ordered HgTe0.8Se0.2 (space group #160) | r2SCAN+rVV10 | volume 33.6 Å³/atom